Calculated properties

| Crystal | Space group | System | Functional | Remark | Result |
|---|---|---|---|---|---|
| bare α-Al2O3 (0001) substrate | - | Al atom (bonded to 3 Cl, and to 3 O of the surface) of intact adsorbed AlCl3, areal coverage of 0.73 per square nanometer | r²SCAN ΔSCF on r²SCAN+rVV10 geometries | not checked against measurements | Al 2p3/2 binding energy shift relative to Al bonded to 3 Cl in gas-phase AlCl3 -1.95 eV; Al 2p3/2 XPS shift due to initial-state effects, relative to Al with 3 bonded Cl neighbors in AlCl3 vapor -0.76 eV; screening contribution to the Al 2p3/2 binding energy shift with respect to Al bound to 3 Cl atoms in gaseous AlCl3 -1.19 eV |
| 5-layer stack of WSe2 in AbA BcB CbC BaB AcA stacking | - | site letters run upward through the stack, cations lowercase and anions uppercase | optB86b-vdW | not checked against measurements | absolute VBM position (referenced to the vacuum above) -5.126 eV; conduction band minimum relative to the top vacuum level -4.069 eV |
| first intermediate in the aqueous cleavage of the Si-O bond of Si(OSiH3)2(OH)-OSiH3 (a cluster model of SiO2) by HF with H3PO4 | - | 3 further explicit waters, etchant at 1 mol/L, its parts already together, associative path; at this point: adduct | B3LYP-D4/C-PCM | - | r(Si–O_leaving) 1.764 Å; Si-F bond length (entering group) 1.752 Å; new bond–leaving group bond angle 177 deg |
| polar o-phase (Pca21) ZrO2 (001) film with 6 layers of metal ions and vacuum on both sides | - | P along c, 1 Cl⁻ added to the P+ surface and 1 H⁺ to the P− surface per 27 Å² | r²SCAN+rVV10 | not checked against measurements; sensitive to the arrangement of H | vacuum-level shift on going from the negatively to the positively polarised face 0.30 eV |
| reaction AlH(acac)* → Al(acac)* + H* on Al/Sc-terminated Al3Sc(111) | - | acac: acetylacetonate | harmonic transition-state theory on rev-vdW-DF2 | this method missed its lab check on barriers | log10 of the rate constant of the forward reaction in s⁻¹ at 200 °C 8.9; log10 of the rate constant of the forward reaction in s⁻¹ at 300 °C 9.5; log10 of the rate constant of the forward reaction in s⁻¹ at 400 °C 9.9; log10(k_rev/s⁻¹) at 300 °C, per site at unit coverages 9.4 |
| molybdenum hemicarbide (Mo2C) | Pbcn, No. 60 | interstitial aluminum (Al_i) diffusion, cell edges ordered a < c < b | optB86b-vdW on r²SCAN geometries | not checked against measurements | migration energy along [001] 1.00 eV; 3D migration barrier 1.74 eV; highest saddle-point energy along the Al diffusion path relative to bulk Al 5.35 eV |
| clean Ru(0001) surface | - | AlCl3 adsorbed on a full inhibitor layer of aniline (bound by aniline → C6H6N* + ½ H2; 1.9 per nm²), A = 1.57 nm² per cell | transition-state theory on optB88-vdW//r²SCAN+rVV10 | not checked against measurements; with estimated vibrations | kB T² d ln k_des/dT for molecular desorption at 250 °C 2.40 eV; log10 of the rate constant for non-dissociative desorption in s⁻¹ at 150 °C -11.6; log10 of the rate constant for non-dissociative desorption in s⁻¹ at 250 °C -6.1; log10 of the rate constant for non-dissociative desorption in s⁻¹ at 350 °C -2.4 |
| hexagonal gallium mononitride | - | native nitrogen interstitial, μ_tot(q = +2) = 1 μB, μ_tot(q = +1) = 2 μB | HSE06 hybrid DFT | such barriers missed their lab check, and real ones can be far lower | classical activation energy for electron capture at charge +2, from the CC diagram 0.62 eV; Marcus barrier for electron capture in charge state +2 0.91 eV; classical h⁺ capture barrier (CCD curve crossing, q_initial = +1) 0.10 eV; Marcus barrier for hole capture in charge state +1 0.10 eV |